Calculated properties

ZnO in the P63mc structure containing 5.9×10²⁰ scandium impurities per cubic centimeter on 1.39% of the zinc lattice positions, periodic charge-neutral doping, pristine r2SCAN lattice constants, SOC not included | DFT (r2SCAN) (remark: not checked against measurements) | carrier group velocity at the Fermi surface divided by that of the pristine host band, corrected for the array's zone folding: 0.99 | Fermi-surface spectral weight of the unfolded band: 99 % | fraction of the band's weight on scandium at the Fermi surface: 0.5 % | projection of the pristine host band onto the atom the dopant replaces, at the Fermi surface: 0.6 %
fluorite CoSi$_{2}$ Σ3 (112)[1$\bar{1}$0] symmetric tilt grain boundary with W replacing Co, areal solute density 0.96 atoms/nm² | r2SCAN + Landauer transport (remark: this method missed its lab check on pure metals' clean boundaries; may not be converged) | ΔRA relative to the clean boundary: 0.37 fΩ m² | RA product: 2.08 fΩ m² | average probability of electron reflection: 62.8 % | Landauer conductance per unit cross-sectional area: 0.3019 ×10¹⁵ S/m²
formation of SnCl and SiCl$_{4}$ from SnCl$_{2}$ and SiCl$_{3}$ via gas-phase abstraction | transition-state theory with Eckart tunneling on PBE0-D3(BJ)//ωB97X-D3(BJ) (remark: overstated, as the saddle lies below the reactants) | log10 k$_{HPL}$ at 100 °C (k in cm³/molecule/s): -10.6 | log10 k$_{HPL}$ at 200 °C (k in cm³/molecule/s): -11.5 | log10 k$_{HPL}$ at 300 °C (k in cm³/molecule/s): -12.2 | log10 k$_{HPL}$ at 400 °C (k in cm³/molecule/s): -12.6
gas-phase dissociative ionization e⁻ + TiCp(OMe) → Ti(OMe) + Cp⁺ + 2 e⁻ | CCSD(T)//ωB97X-D3(BJ) (remark: not checked against measurements; a ground state's spin is unsure) | thermochemical threshold at 0 K: 13.29 eV
(001)Si/Si$_{2}$N$_{2}$O structure, Si atom (bonded to 4 N at 1.70 to 1.84 Å; 1.9 Å from the defect's centre; 3.6 Å into the amorphous Si2N2O from the other interface) at an N vacancy (charge +1; 4.6 Å into the amorphous Si2N2O from the interface) in a stack | r2SCAN ΔSCF on HSE06 geometries (remark: atoms' shifts narrowly missed their lab check; one small model of the interface; the frozen core made Si's shifts 12% too large in test molecules; includes this model's interface dipole) | Si 2p BE shift (zero at the mean line inside defect-free Si): 3.40 eV
amorphous In-Ga-Zn-O (In:Ga:Zn = 2:1:1), O atom (bonded to 1 In, 1 Ga and 2 Zn; 3.30 Å from the defect) at interstitial H (charge +1; as a hydroxyl; nearest metals Ga at 2.3 Å, In at 2.6 Å, In at 2.8 Å, Ga at 3.1 Å and In at 3.2 Å) | DFT (r2SCAN) (remark: such values missed their lab check; a learned potential made the glass; includes a lasting rearrangement of the glass; the sign means little, as η is near 1) | ¹⁷O NMR quadrupolar coupling parameter C_Q: -4.17 MHz | η (EFG): 0.95
Ce-doped rutile GeO$_{2}$ (P42/mnm) with 2.08% of the Ge sites substituted (7.5×10²⁰ cm⁻³), q = 0 dopants in a periodic supercell, undoped-host r2SCAN lattice parameters, site symmetry D$_{2h}$, scalar-relativistic | TASK on r2SCAN geometries (remark: the same calculation in HSE06 missed its lab check; another form is close in energy, and other methods may prefer it; other states lie between the host-like edges) | calculated dopant-induced band-gap change ΔE$_{g}$ between host-derived band edges: 0.128 eV
zinc blende AlN co-doped with 8.33% B and 8.33% La on the cation sites, zero external stress, random alloy modelled by one Al$_{40}$B$_{4}$La$_{4}$N$_{48}$ SQS | DFT (PBEsol) (remark: not checked against measurements) | total energy difference with respect to the wurtzite phase: 48.9 meV per formula unit
diamond cubic Si [Fd-3m], S on Si's site next to Zn on Si's site, net spin 1 μB at charge +1 and 0 μB at charge 0 | HISS (remark: such values missed their lab check) | reorganisation energy λ for q = +1, starting at the q = 0 equilibrium geometry: 0.16 eV | Huang–Rhys factor on the q = +1 potential energy surface, starting from the q = 0 structure: 6.2 | energy of the effective phonon mode at charge +1, 1D configuration coordinate for the +1/0 transition: 25 meV | reorganisation energy λ for q = 0, starting at the q = +1 equilibrium geometry: 0.20 eV | Huang–Rhys factor on the q = 0 potential energy surface, starting from the q = +1 structure: 6.7 | energy of the effective phonon mode at charge 0, 1D configuration coordinate for the +1/0 transition: 30 meV
amorphous In-Ga-O with In:Ga = 1:2, O atom (neighbours Ga at 1.86 Å (which has 4 O), Ga at 1.89 Å (4 O), In at 2.17 Å (6 O)), melt-quench model no. 7, without defects | HSE06 ΔSCF on r2SCAN geometries (remark: not checked against measurements; a learned potential made the glass) | O 1s BE shift vs. mean O BE of the defect-free film: 0.07 eV
TiN [Fm$\bar{3}$m], osmium on the titanium site | optB86b-vdW on r2SCAN geometries (remark: not checked against measurements) | solution energy of Os relative to bulk Os and bulk Ti: 5.83 eV
amorphous In-Zn-O with In:Zn = 1:5, O atom (bonded to 1 In and 3 Zn at 1.92 to 2.08 Å), melt-quench model no. 5, without defects | DFT (r2SCAN) (remark: such values missed their lab check; a learned potential made the glass) | ¹⁷O NMR quadrupolar coupling parameter C_Q: 1.54 MHz | η (EFG): 0.36
gas-phase protolysis Nb((CH3)3CN)(N(CH3)2)3 + (CH3)3CNH2 → Nb((CH3)3CNH)((CH3)3CN)(N(CH3)2)2 + HN(CH3)2 | PBE0-D3(BJ)//ωB97X-D3(BJ) (remark: the same calculation in ωB97M-V missed its lab check on activation energies) | H(TS) − H(separated reactants) at 298 K on the singlet (S = 0) surface: 9.9 kJ mol⁻¹
the product complex of the gas-phase ligand exchange Nb(CH3)3Cl2 + Zn(C2H5)2 → Nb(C2H5)(CH3)2Cl2 + Zn(C2H5)(CH3), singlet | ωB97X-D3(BJ) | entropy with respect to the infinitely separated reactants (298 K, 1 bar): -163.4 J/(mol K) | q$_{Hirshfeld}$ (first reactant fragment): -0.12 e
O migration along the Σ9 (114)[1$\bar{1}$0] symmetric tilt GB of bcc W | DFT (PBEsol) (remark: the same calculation in r2SCAN missed its lab check) | migration activation energy E$_{m}$ of the O interstitial along [1$\bar{1}$0]: 0.99 eV | migration activation energy E$_{m}$ of the O interstitial along [22$\bar{1}$]: 3.10 eV
S_O near the a-HfO$_{2}$/monolayer MoS$_{2}$ interface, 5.5 Å into the amorphous HfO2 from interface 2, at a site bonded to 3 Hf, Fermi level at the VBM of monolayer MoS2, against orthorhombic S8 and O2 molecules | HSE06+D3(BJ) (remark: one site in one model; not converged with the cell's size; its depth differs with its charge; not checked against measurements) | formation energy for a defect charge of +4: -1.97 eV | formation energy for a defect charge of +2: 0.70 eV